Q: What does SevenNet-l3i5 (machine-learned potential) give for Au1 Bi1 Cu1 Sn1 (#156) (+2% biaxial strain in the (11-20) plane)?
A: The lowest optical phonon at the zone centre (negative if imaginary) is 47.85 cm⁻¹.

Q: What does GGA-PBE give for As1 P1 Ru1 (#31) (-1.5% uniaxial strain along [001])?
A: The lowest optical phonon at the zone centre (negative if imaginary) is 129.6 cm⁻¹.

Q: What does r2SCAN meta-GGA give for Al1 In1 O3 (#161)?
A: The lowest optical phonon at the zone centre (negative if imaginary) is 150.9 cm⁻¹.

Q: What does MACE-MPA-0 (machine-learned potential) give for Fe1 Ni2 Pt1 (#156)?
A: The lowest optical phonon at the zone centre (negative if imaginary) is 74.76 cm⁻¹.

Q: What does MACE-MPA-0 (machine-learned potential) give for Ag1 La2 Pb1 Si2 (#44)?
A: The lowest optical phonon at the zone centre (negative if imaginary) is -58.88 cm⁻¹.

Task: estimate the SevenNet-0 (machine-learned potential) result for Co1 Ge6 Ni1 Ru1 (#156).
Answer: lowest optical phonon at the zone centre (negative if imaginary) 36.63 cm⁻¹

Q: What does PET-OMat-S (machine-learned potential) give for a sheet of Sb2 Se1 Te2 (+2.25% biaxial strain in its plane)?
A: The lowest optical phonon at the zone centre (negative if imaginary) is 45.61 cm⁻¹.

Task: estimate the GFN1-xTB (tight binding) result for hcp Pd (P63/mmc) (+2% biaxial strain in the (10-10) plane, other dimensions held).
Answer: lowest optical phonon at the zone centre (negative if imaginary) 52.01 cm⁻¹

Task: estimate the GGA-PBEsol result for LiAgClBr (P4/mmm).
Answer: lowest optical phonon at the zone centre (negative if imaginary) -80.93 cm⁻¹ and mean electronic relative permittivity 4.582

Q: What does PET-OMat-S (machine-learned potential) give for Hg2 S1 Te1 (#156) (-1% uniaxial strain along [0001])?
A: The lowest optical phonon at the zone centre (negative if imaginary) is 17.06 cm⁻¹.

Task: estimate the GGA-PBEsol result for CsCdI3 (Pm-3m).
Answer: lowest optical phonon at the zone centre (negative if imaginary) 10.95 cm⁻¹

Q: What does PET-OMat-S (machine-learned potential) give for Co2 Fe4 Mn1 Ni3 (#99)?
A: The lowest optical phonon at the zone centre (negative if imaginary) is 64.09 cm⁻¹.

Q: What does GGA-PBEsol give for In2AlAs2Sb (P3m1) (at 3 GPa)?
A: The lowest optical phonon at the zone centre (negative if imaginary) is 29.36 cm⁻¹.

Task: estimate the PET-OMat-S (machine-learned potential) result for nickeline (NiAs) (P63/mmc) (at 5 GPa).
Answer: lowest optical phonon at the zone centre (negative if imaginary) 136.8 cm⁻¹

Q: What does PET-MAD-S 1.6 (machine-learned potential) give for Y2InN3 (P-3m1)?
A: The lowest optical phonon at the zone centre (negative if imaginary) is 67.24 cm⁻¹.

Task: estimate the PET-OMAD-S (machine-learned potential) result for tantalum nitride (#194).
Answer: lowest optical phonon at the zone centre (negative if imaginary) 92.09 cm⁻¹

Task: estimate the GFN1-xTB (tight binding) result for Bi2 Pb1 Te4 (#119).
Answer: lowest optical phonon at the zone centre (negative if imaginary) -93.90 cm⁻¹

Q: What does GFN1-xTB (tight binding) give for B5 Ga1 N3 P3 (#38)?
A: The lowest optical phonon at the zone centre (negative if imaginary) is -297.9 cm⁻¹.

Task: estimate the PET-MAD-S 1.6 (machine-learned potential) result for Hf1 Mo2 Ti1 W2 (#44).
Answer: lowest optical phonon at the zone centre (negative if imaginary) 129.3 cm⁻¹

Task: estimate the MACE-MPA-0 (machine-learned potential) result for Hf1 P2 V1 (#44).
Answer: lowest optical phonon at the zone centre (negative if imaginary) 139.8 cm⁻¹

Task: estimate the PET-OMAD-S (machine-learned potential) result for a sheet of FeSe (+2% biaxial strain in its plane).
Answer: lowest optical phonon at the zone centre (negative if imaginary) 140.1 cm⁻¹

Task: estimate the GGA-PBEsol result for Mg1 Sr1 Te2 (#123).
Answer: lowest optical phonon at the zone centre (negative if imaginary) -37.87 cm⁻¹

Task: estimate the MACE-MPA-0 (machine-learned potential) result for Al1 N3 Sc1 Y1 (#156) (+1.5% biaxial strain in the (0001) plane).
Answer: lowest optical phonon at the zone centre (negative if imaginary) 127.4 cm⁻¹

Task: estimate the SevenNet-l3i5 (machine-learned potential) result for Mo2 Nb1 P4 Ta1 (#156).
Answer: lowest optical phonon at the zone centre (negative if imaginary) 94.75 cm⁻¹